Calculated properties

Formula, Space group, Method, Result
Bi2ClI2N, P-4m2, PBEsol, volume 28.1 Å³/atom
Sr3Ga, Fm-3m, r2SCAN, formation energy 0.00 eV/atom
NbO9Sr3Ti2, P4/mmm, MACE-MPA-0 (machine-learned potential), elastic constant C44 85.39 GPa; Poisson's ratio (Hill average) 0.264; longitudinal speed of sound in a polycrystal 7.627 km/s; transverse speed of sound in a polycrystal 4.316 km/s; elastic Debye temperature 611.5 K
HgZn7S6Se2, Cm, PBE, formation energy -0.69 eV/atom